Computed values

When an O atom (bonded to 2 In, 1 Ga and 1 Zn; 2.85 Å from the defect) at an O vacancy holding two H (charge +2; as one H on metal and a hydroxyl; the missing O was bonded to 2 In, 1 Ga and 1 Zn; nearest metals Zn at 2.0 Å, Ga at 2.1 Å, In at 2.6 Å, In at 2.7 Å and Ga at 3.3 Å) in amorphous InGaZnO4 of low density (4.75 g/cm³) is calculated with LAK on r²SCAN geometries (remark: such values missed their lab check; a learned potential made the glass), the C_Q (e²qQ/h) of ¹⁷O is 2.61 MHz.